Simulation summary

WSi [P4/nmm] by r²SCAN -> magnetic moment per atom 0.00 μB per atom
Gd2CoOs3Ge4 [P-4m2, no. 115] by r²SCAN (remark: the magnetic order is undecided) -> magnetic moment per atom 0.00 μB per atom
Mg3Te2Se [Cc] by r²SCAN -> magnetic moment per atom 0.00 μB per atom
Co2Ni5 [C2/c, no. 15] by r²SCAN -> magnetic moment per atom 1.06 μB per atom
cubic tripotassium antimonide by r2SCAN+rVV10 -> magnetic moment per atom 0.00 μB per atom
Sr2HCl2F [P4/nmm, no. 129] by r²SCAN -> magnetic moment per atom 0.00 μB per atom
wurtzite BeO [P63mc] by r²SCAN -> magnetic moment per atom 0.00 μB per atom
half-Heusler VFeSb by r²SCAN -> magnetic moment per atom 0.00 μB per atom
Ca2AuZn3 [Cm, no. 8] by r²SCAN -> magnetic moment per atom 0.00 μB per atom
MgZr(BO3)2 [R-3] by r²SCAN -> magnetic moment per atom 0.00 μB per atom
chalcopyrite TlCuS2 by r²SCAN -> magnetic moment per atom 0.00 μB per atom
MgCuAs [F-43m, no. 216] by r²SCAN -> magnetic moment per atom 0.00 μB per atom
Zr4AlC3 [P63/mmc] by r²SCAN -> magnetic moment per atom 0.00 μB per atom
HoFeO3 [Pnma] by r²SCAN (remark: 4f moments left out) -> magnetic moment per atom 0.00 μB per atom [expt.: saturation moment per atom = 0.0082 μB (orthoferrite, in a saturating field, weak ferromagnetic moment of canted antiferromagnet)]
HfWO4 [P2/c, no. 13] by r²SCAN -> magnetic moment per atom 0.00 μB per atom
LiGaS2 [Pna21] by r²SCAN -> magnetic moment per atom 0.00 μB per atom
Ca2Pd4Ge3 [Cmce, no. 64] by r²SCAN -> magnetic moment per atom 0.00 μB per atom
CuHgTe2 [I-42d, no. 122] by r²SCAN -> magnetic moment per atom 0.00 μB per atom
Ir6Sn5B2 [P-62m, no. 189] by r²SCAN -> magnetic moment per atom 0.00 μB per atom
AgRh2S4 [Fd-3m] by r²SCAN -> magnetic moment per atom 0.00 μB per atom
Sr-åkermanite (distrontium magnesium disilicate) [P-421m, no. 113] by r²SCAN -> magnetic moment per atom 0.00 μB per atom
SrCaSi [Pnma, no. 62] by LAK -> magnetic moment per atom 0.00 μB per atom
SbTeSe3 [P21/m, no. 11] by vdW-DF-cx -> magnetic moment per atom 0.00 μB per atom
Bi12SnO20 [I23] by r²SCAN -> magnetic moment per atom 0.00 μB per atom
MnCo5Ga2 [P4/mmm, no. 123] by r²SCAN -> magnetic moment per atom 1.28 μB per atom
Cu3SiO4 [Cmme] by r²SCAN -> magnetic moment per atom 0.00 μB per atom
In2V2O7 [Fd-3m] by HSE06 -> magnetic moment per atom 0.18 μB per atom
Fe5Ir [Cmmm, no. 65] by r²SCAN -> magnetic moment per atom 2.44 μB per atom
Fe5Ni7 [C2/m] by r²SCAN -> magnetic moment per atom 1.60 μB per atom
scandium metaphosphate (ScP3O9) [Cc, no. 9] by r2SCAN+rVV10 -> magnetic moment per atom 0.00 μB per atom
Sr3ZnAs2O9 [P-3m1, no. 164] by r²SCAN -> magnetic moment per atom 0.00 μB per atom
CrP2O7 [P21] by HSE06 -> magnetic moment per atom 0.20 μB per atom